ωB97M-V/SMD//B3LYP-D4 predicts that the third transition state in the aqueous cleavage of the Ge-N bond of GeF3-NH2 (a cluster model of the oxidised surface of a nitride of Ge) by acid hydrolysis with H3O⁺ (3 further explicit waters, etchant at 1 mol/L, associative path; at this point: Ge-O forms) has a Wiberg bond index of the Ge–N bond to the leaving group of 0.59, a net atomic charge of the germanium centre from intrinsic atomic orbitals of 1.89 e, an intrinsic atomic orbital (IAO) charge of the departing nitrogen of -0.74 e and a Wiberg bond order (WBO) of the forming germanium–oxygen bond of 0.04.